Computed values

According to HISS, C8H5NiS5 (P21, No. 4) (at 3 GPa) has a magnetic moment of 0.05 μB per atom.
At the DFT (r2SCAN) level, the Fe-Co-Bi compound Fe4CoBi4 (I4/m, No. 87) (on the lattice of Fe4CoSb4) shows a magnetic moment of 1.35 μB per atom.
At the PET-OMat-S (machine-learned potential) level, the lutetium lithium selenide LuLi6Se8 (Fm-3m, No. 225) shows a lowest optical phonon at the zone centre (negative if imaginary) of -112.1 cm⁻¹.
At the DFT (r2SCAN) level, the Co-Ni-Pt compound Co5Ni3Pt2 (Amm2, No. 38) shows a magnetic moment of 1.24 μB per atom.